First-principles data

According to DFT-LDA, ordered Mg₂Si₀.₅Ge₀.₅ (space group R3̄m, #166) (+1.6% (0001) biaxial strain) (remark: doubtful; without LO-TO splitting) has a highest Γ-point phonon frequency of 293 cm^-1.
According to SevenNet-0 (machine-learned potential), ordered In₀.₅Ga₀.₅AlO₃ (space group Cm, #8) (remark: without LO-TO splitting) has a highest Γ-point phonon frequency of 785 cm^-1.
According to CHGNet 0.3.0 (machine-learned potential), marcasite RuP₂ (ε_biax = +3% in the (100) plane, all other strains zero) (remark: without LO-TO splitting) has a highest Γ-point phonon frequency of 293 cm^-1.
At the PET-OMat-S (machine-learned potential) level, Fe2RuNi (space group P4/mmm) (remark: not the ground state; without LO-TO splitting) shows a highest Γ-point phonon frequency of 246 cm^-1.
At the GGA-PBEsol level, Li₃LaBi₂ (space group P3̄m1, #164) (-1% (0001) biaxial strain) (remark: without LO-TO splitting) shows a highest Γ-point phonon frequency of 371 cm^-1.
According to GGA-PBE, ordered Cd₀.₅Hg₀.₅S (space group P4̄m2, #115) (-0.75% (001) biaxial strain) (remark: without LO-TO splitting) has a highest Γ-point phonon frequency of 267 cm^-1.
At the PET-OMat-S (machine-learned potential) level, Hf₂Ag (space group I4/mmm, #139) (under 1.5 GPa) (remark: without LO-TO splitting) shows a highest Γ-point phonon frequency of 156 cm^-1.
According to MACE-MPA-0 (machine-learned potential), SrMn2O4 (space group C2/c) (remark: without LO-TO splitting) has a highest Γ-point phonon frequency of 592 cm^-1.
At the PET-OMat-S (machine-learned potential) level, La₂RuAlO₆ (space group P4/mmm, #123) (remark: without LO-TO splitting) shows a highest Γ-point phonon frequency of 725 cm^-1.
According to optB88-vdW, ordered Ga₀.₅Al₀.₅P₀.₅Sb₀.₅ (space group Pmm2, #25) (remark: without LO-TO splitting) has a highest Γ-point phonon frequency of 380 cm^-1.
According to PET-OMat-S (machine-learned potential), rutile NbO₂ (remark: without LO-TO splitting) has a highest Γ-point phonon frequency of 671 cm^-1.
According to GGA-PBEsol, MgZnPI (space group P3m1, #156) (under 2 GPa) (remark: without LO-TO splitting) has a highest Γ-point phonon frequency of 417 cm^-1.
At the BLYP level, ordered Ge₀.₅Si₀.₅C (space group R3m, #160) (remark: without LO-TO splitting) shows a highest Γ-point phonon frequency of 765 cm^-1.
At the r2SCAN meta-GGA level, ordered Mg₀.₄Cd₀.₂Zn₀.₄Te (space group Imm2, #44) (remark: without LO-TO splitting) shows a highest Γ-point phonon frequency of 296 cm^-1.
At the GGA-PBEsol level, InB2N3 (space group Cmc21) (-0.75% biaxial strain in the (100) plane) (remark: without LO-TO splitting) shows a highest Γ-point phonon frequency of 1050 cm^-1.
According to GGA-PBE, ordered AlP₀.₅Sb₀.₅ (space group R3m, #160) (under 0.5 GPa) (remark: without LO-TO splitting) has a highest Γ-point phonon frequency of 409 cm^-1.
According to EAM (force field), L11 NiCu (under 1.5 GPa) (remark: without LO-TO splitting) has a highest Γ-point phonon frequency of 292 cm^-1.
According to GGA-PBE, cubic perovskite CsHgF3 (space group Pm-3m) (remark: without LO-TO splitting) has a highest Γ-point phonon frequency of 320 cm^-1.
According to GGA-PBEsol, Cs₂GeI₆ (space group Fm3̄m, #225) (under uniaxial strain of -1.2% in the [110] direction) (remark: without LO-TO splitting) has a highest Γ-point phonon frequency of 166 cm^-1.
According to EAM (force field), CoPd (space group P-6m2) (+1.5% uniaxial strain along [0001], other dimensions held) (remark: without LO-TO splitting) has a highest Γ-point phonon frequency of 247 cm^-1.
At the PBE+D3(BJ) level, TiS2 (space group P-3m1) (on the lattice of TiSe2) (remark: without LO-TO splitting) shows a highest Γ-point phonon frequency of 338 cm^-1.
At the SevenNet-0 (machine-learned potential) level, KAuO (space group P6₃/mmc, #194) (remark: without LO-TO splitting) shows a highest Γ-point phonon frequency of 154 cm^-1.
According to PET-MAD-S 1.6 (machine-learned potential), Sc₂YN₃ (space group C2/m, #12) (remark: without LO-TO splitting) has a highest Γ-point phonon frequency of 654 cm^-1.
At the Tersoff (force field) level, a two-dimensional (2D) nanosheet of BN (remark: without LO-TO splitting) shows a highest Γ-point phonon frequency of 1665 cm^-1.
At the GGA-PBE level, ordered Cd₀.₆Hg₀.₄S₀.₆Se₀.₄ (space group R3m, #160) (remark: without LO-TO splitting) shows a highest Γ-point phonon frequency of 268 cm^-1.
At the GFN1-xTB (tight binding) level, InGa₄AlN₆ (space group Cm, #8) (remark: without LO-TO splitting) shows a highest Γ-point phonon frequency of 503 cm^-1.
According to SevenNet-l3i5 (machine-learned potential), NiPdSn₈ (space group C222, #21) (remark: without LO-TO splitting) has a highest Γ-point phonon frequency of 129 cm^-1.
At the SevenNet-l3i5 (machine-learned potential) level, a two-dimensional (2D) nanosheet of MoS₂ (+1.5% in-plane uniaxial strain perpendicular to the shortest lattice vector, other dimensions fixed) (remark: without LO-TO splitting) shows a highest Γ-point phonon frequency of 464 cm^-1.
At the GGA-PBE level, epsilon-Fe (under uniaxial strain of -1.5% in the [112̄0] direction) (remark: doubtful; without LO-TO splitting) shows a highest Γ-point phonon frequency of 323 cm^-1.
According to GGA-PBE, β′-AgZn (remark: without LO-TO splitting) has a highest Γ-point phonon frequency of 144 cm^-1.
According to MACE-MPA-0 (machine-learned potential), NbTaN2 (space group P-3m1) (remark: without LO-TO splitting) has a highest Γ-point phonon frequency of 496 cm^-1.
At the GGA-PBEsol level, ordered Mg₀.₅Zn₀.₅O (space group C2/m, #12) (uniaxial ε_[010] = +3%, ε_⊥ = 0) (remark: without LO-TO splitting) shows a highest Γ-point phonon frequency of 548 cm^-1.